Compound  Symmetry  experiment  Theory  Result
Zn$_{8}$Ni$_{4}$Y  I4/mmm  -  DFT (r2SCAN)  theoretical density 7.89 g/cm3; cohesive energy E$_{c}$ 2.96 eV per atom; Fermi-level density of states 0.503 per eV per atom
B2 PtTi  -  -  DFT (r2SCAN)  theoretical density 12.77 g/cm3; cohesive energy E$_{c}$ 6.02 eV per atom; Fermi-level density of states 1.241 per eV per atom
PdCa$_{4}$O$_{6}$  R-3c  -  DFT (r2SCAN)  theoretical density 4.33 g/cm3; ΔE vs. competing phases -2 meV/atom; cohesive energy E$_{c}$ 5.22 eV per atom
Zn$_{2}$Ir$_{3}$Ac  P6/mmm  -  DFT (r2SCAN)  theoretical density 14.47 g/cm3; ΔE vs. competing phases -7 meV/atom; cohesive energy E$_{c}$ 5.14 eV per atom; Fermi-level density of states 0.58 per eV per atom
B2 NiMn  -  -  DFT (r2SCAN)  theoretical density 7.58 g/cm3; ΔE vs. competing phases -66 meV/atom; cohesive energy E$_{c}$ 4.22 eV per atom; Fermi-level density of states 0.50 per eV per atom
rock-salt yttrium arsenide  Fm-3m  density 5.59 g/cm³ (cubic)  DFT (PBEsol)  theoretical density 5.73 g/cm3; ΔE vs. competing phases -245 meV/atom; Fermi-level density of states 0.11 per eV per atom
Ni$_{9}$Mg$_{2}$La  R-3m  density 7.11 g/cm³  DFT (r2SCAN)  theoretical density 7.39 g/cm3; ΔE vs. competing phases 8 meV/atom; cohesive energy E$_{c}$ 4.30 eV per atom; Fermi-level density of states 0.67 per eV per atom
Dy(OH)2Br  P21/m  -  r2SCANh  theoretical density 6.03 g/cm3; ΔE vs. competing phases -53 meV/atom
MgPt7Ge2  I4/mmm  -  DFT (r2SCAN)  theoretical density 15.90 g/cm3; ΔE vs. competing phases -4 meV/atom; cohesive energy E$_{c}$ 5.44 eV per atom; Fermi-level density of states 0.49 per eV per atom
ScMgSbTe  P63mc  -  r2SCAN+rVV10  theoretical density 5.09 g/cm3; ΔE vs. competing phases 77 meV/atom; cohesive energy E$_{c}$ 3.84 eV per atom
Pd$_{6}$Na$_{2}$P  Fm-3m  -  DFT (r2SCAN)  theoretical density 8.06 g/cm3; ΔE vs. competing phases -33 meV/atom; cohesive energy E$_{c}$ 3.75 eV per atom; Fermi-level density of states 0.25 per eV per atom
ZnPt$_{2}$Ti$_{3}$  Pmma  -  DFT (r2SCAN)  theoretical density 10.79 g/cm3; ΔE vs. competing phases 42 meV/atom; cohesive energy E$_{c}$ 5.24 eV per atom; Fermi-level density of states 0.40 per eV per atom